Simulation summary

Formula; Symmetry; System; Functional; Remark; Result
InAs3O9; Cc; -; r²SCAN; signs depend on the cell's orientation; "piezoelectric strain coefficient (d11) -0.2 pC/N; piezoelectric strain coefficient (d12) -0.6 pC/N; piezoelectric strain coefficient (d13) -1.9 pC/N; piezoelectric strain coefficient (d15) -1.9 pC/N; piezoelectric strain coefficient (d24) 8.0 pC/N; piezoelectric strain coefficient (d26) 0.6 pC/N"
spinel ZnFeCrO4; Imma; at 300 K; r²SCAN+U; -; "frequency below which heat is carried in 100 nm grains (50%) 101 cm-1; frequency below which heat is carried in 100 nm grains (90%) 256 cm-1"